Computed values

We ran PBEsol on Bi2Sb4O8S (P-1, triclinic) and found that its mean distance from Sb to its 5 nearest neighbours is 2.309 Å.